{"formula": "Hf1 Se6 Sn1 Ta1", "sg": "Cm", "xc": "r2SCAN+D3(BJ)", "density of states within about 0.4 eV of the Fermi level [states/eV per atom]": 0.257}
{"formula": "Co4 Fe1 Hf1", "sg": "F-43m", "case": "Au incorporated on the Co sublattice, 1 in 16", "xc": "GGA-PBEsol", "density of states within about 0.4 eV of the Fermi level [states/eV per atom]": 1.214, "spin polarisation near the Fermi level [%]": -60.99, "net spin moment of the cell [μB]": 28.47, "largest spin moment on one atom [μB]": 2.788}
{"formula": "AlB2-type hafnium diboride", "case": "Pd incorporated on the Hf sublattice, 1 in 8", "xc": "v2-sregTM", "density of states within about 0.4 eV of the Fermi level [states/eV per atom]": 0.171}
{"formula": "Pd5 Se1", "sg": "P-1", "xc": "GGA-PBEsol", "density of states within about 0.4 eV of the Fermi level [states/eV per atom]": 0.740, "shear modulus (Hill average) [GPa]": 43.19, "Young's modulus (Hill average) [GPa]": 119.8, "Poisson's ratio (Hill average)": 0.387, "longitudinal speed of sound in a polycrystal [km/s]": 4.556, "transverse speed of sound in a polycrystal [km/s]": 1.953}
{"formula": "Hf3 Pt1 S4 Te4", "sg": "P2/m", "xc": "HSE12", "density of states within about 0.4 eV of the Fermi level [states/eV per atom]": 0.169}
{"formula": "Ge1 Si6 Sn7", "sg": "R3m", "case": "In incorporated on the Sn sublattice (site 6 of 7), 1 in 21", "xc": "optB88-vdW", "density of states within about 0.4 eV of the Fermi level [states/eV per atom]": 0.133}
{"formula": "Ag4 Ge3 Sc1 Sr2", "sg": "P-4m2", "xc": "HISS", "density of states within about 0.4 eV of the Fermi level [states/eV per atom]": 0.348}
{"formula": "Cu3 O4 Ti1", "sg": "P2/m", "xc": "GGA-PBEsol", "remark": "doubtful: the moment doesn't fit the electron count, so bands are partly filled on this k-mesh", "density of states within about 0.4 eV of the Fermi level [states/eV per atom]": 0.292, "spin polarisation near the Fermi level [%]": -27.67, "largest spin moment on one atom [μB]": 0.515}
{"formula": "C2 P1 S1 V4", "sg": "P-6m2", "case": "B incorporated on the C sublattice, 1 in 8", "xc": "BEEF-vdW", "density of states within about 0.4 eV of the Fermi level [states/eV per atom]": 0.619}
{"formula": "Se5 Sr1 Y4", "sg": "R-3m", "case": "neutral vacant Y site (site 1 of 2), 30-atom cell", "xc": "r2SCAN+SOC", "density of states within about 0.4 eV of the Fermi level [states/eV per atom]": 0.341}
{"formula": "Ba2 S1 Se3 Te2", "sg": "Amm2", "xc": "DFT-LDA", "density of states within about 0.4 eV of the Fermi level [states/eV per atom]": 0.258}
{"formula": "Ca1 Zn1", "sg": "Cmcm", "xc": "GGA-PBEsol", "density of states within about 0.4 eV of the Fermi level [states/eV per atom]": 0.774}